Compound  System  Method  Remark  Result
amorphous InZnO_x (In/Zn = 2/1)  O atom (bonded to 3 In and 1 Zn; to 2 In and 1 Zn without the defect; 2.67 Å from the defect) at interstitial H (charge -1; as H on metal; nearest metals In at 2.0 Å, In at 2.1 Å, In at 2.8 Å, In at 3.0 Å and Zn at 3.0 Å)  HSE06 on r2SCAN geometries  such values missed their lab check; a learned potential made the glass; usually not the lowest form at this charge; includes a lasting rearrangement of the glass  C_Q (e²qQ/h) of ¹⁷O -3.63 MHz
additional O atom in a-WSi$_{2}$  single cell, highest saddle of the easiest percolating path, neighbours Si 1.71, Si 1.97, W 2.24 Å, no ZPE  PBEsol on rescaled r2SCAN geometries  not checked against measurements; the glass itself settled at a site, which makes this unsure; the glass itself settled at a saddle, which makes this unsure; for H in metallic glasses such barriers are mostly above the measured ones; a learned potential made the glass  activation energy for diffusion Q$_{d}$ 1.76 eV
amorphous In-Ga-Zn oxide (In:Ga:Zn = 1:2:1)  O atom (neighbours Ga at 1.81 Å (which has 4 O), Zn at 1.83 Å (3 O), Zn at 1.96 Å (4 O); 2.87 Å from the defect) at an O vacancy (charge +2; the missing O was bonded to 1 In, 1 Ga and 1 Zn; nearest metals Zn at 2.4 Å, Ga at 2.8 Å, In at 2.9 Å, Ga at 3.1 Å and Ga at 3.2 Å)  HSE06 ΔSCF on r2SCAN geometries  not checked against measurements; a learned potential made the glass; without the cell's charged background, about 0.2 eV higher per unit of positive charge  O 1s core-level binding energy shift relative to the O average in the defect-free film 0.48 eV
(110)-oriented silicon with hydrogen surface termination outside the reaction site  band of the bend of SiH bonded to three Si (4 modes per cell) beside the reacting site before the step SiHCl3(g) → SiHCl2* + Cl* (at two bonded surface atoms (bare Ge and bare Ge)), A$_{cell}$ = 1.3 nm²  r2SCAN+rVV10  not checked against measurements  IR intensity per cell with the field normal to the surface 2.6 km/mol
surface step CH$_{3}$C(O)$_{2}$CHC(CH$_{2}$)O* + O* → CH$_{3}$C(O)$_{2}$CHC(CH)O* + OH* on the (100) face of iridium  -  harmonic transition-state theory on r2SCAN+rVV10//rev-vdW-DF2  the same calculation in rev-vdW-DF2 missed its lab check on barriers  log10 of the forward rate constant in site⁻¹ s⁻¹ at 200 °C and unit coverages 0.5; log10 of the forward rate constant in site⁻¹ s⁻¹ at 300 °C and unit coverages 2.6; log10 of the forward rate constant in site⁻¹ s⁻¹ at 400 °C and unit coverages 4.2; log10 of the site-normalized backward rate constant in s⁻¹ at unit coverages, 300 °C 2.0
the gas-phase protolysis CrO2Cl2 + HN(CH3)2 → CrO2(N(CH3)2)Cl + HCl  -  PBE0-D3(BJ)//ωB97X-D3(BJ)  the same calculation in ωB97M-V missed its lab check on activation energies  activation enthalpy ΔH‡ at 298 K for the singlet pathway from isolated reactants 19.2 kJ mol⁻¹
the reaction Pt(CH2CHCH2)2* → Pt(CH2CHCH2)* + CH2CHCH2* on Si-terminated PtSi(011) (axes b < a < c) precovered with 3.8 N(CH3)2 per nm²  1.58 nm² cell  harmonic transition-state theory on RPBE//rev-vdW-DF2  may be too fast, as any rise to the separated fragments isn't counted; the reactant is unbound in this method, so this means little  lg(k$_{fwd}$/s⁻¹) at 200 °C 11.3; lg(k$_{fwd}$/s⁻¹) at 300 °C 11.6; lg(k$_{fwd}$/s⁻¹) at 400 °C 11.8
N_O near the a-SiO$_{2}$/a-InGaZnO$_{4}$ interface  0.8 Å into the amorphous InGaZnO4 from interface 1, at a site bonded to 1 Ga + 1 In + 1 Si, Fermi level at the VBM of amorphous InGaZnO4, against N2 molecules and O2 molecules  HISS  one site in one model; includes a wider rearrangement of the stack; not checked against measurements  E$_{f}$ (q = +1) 2.60 eV